With r2SCAN, we obtain for monoclinic CrScO2 (#13) a formation energy of -2.73 eV per atom.
Calculations on orthorhombic PtAg3SbTe4 (#61) with r2SCAN+rVV10 yield a net magnetic moment of 0.00 μB per atom.
With r2SCAN, we obtain for Li2Sc3Cr3O6(CO3)4 (P-1) a volume of 10.3 Å³ per atom.
Calculations on cubic Mn3O4H2 (#199) with r2SCAN+U, by a search for non-collinear orders yield a net moment with spins free to turn of 0.00 μB per formula unit.
With r2SCAN+U, we obtain for rhombohedral AlCoO3 (#161) a net magnetic moment of 0.00 μB per atom.
Calculations on hexagonal IrScBiO6 (#188) with r2SCAN+rVV10 (remark: the magnetic order is undecided) yield a net magnetic moment of 0.00 μB per atom.
With r2SCAN, we obtain for tetragonal Ga2Pt (#85) a bulk modulus of 122 GPa.
With r2SCAN, we obtain for the (101) surface of RbK2LiGe3Si (Pnma) (remark: may be polar) a surface energy of 0.33 J/m².
With r2SCAN+rVV10, we obtain for monoclinic ZrAs2O5 (#12) a density of 5.39 g/cm³, an energy above competing phases of 103 meV/atom and a cohesive energy of 5.43 eV/atom.
With a learned potential, in random cells that it relaxed and DFT didn't, we obtain for tetragonal PtPdMg2 (#139) (pair: Pd Pt) an ordering energy by a learned potential, in cells that it relaxed and DFT didn't of 11 meV per atom.
With r2SCAN, we obtain for Sr2RhO5 (P212121) a net magnetic moment of 0.00 μB per atom.
Calculations on CaPd5C3 (P-3) with r2SCAN (remark: the magnetic order is undecided) yield a largest atomic moment of 0.23 μB, a magnetisation of 0.03 T, a size of the spin polarisation at Fermi level of 25 % and a lead of parallel spins over the best other order of 0.0 meV per magnetic atom.